Computed values

Q: What does G₀W₀@HSE06 with spin-orbit coupling give for zinc-blende HgSe (space group F-43m)?
A: The signed inversion gap at the G0W0 level (negative when bands are inverted) is -0.34 eV and the G₀W₀ margin of the topological class is 0.33 eV.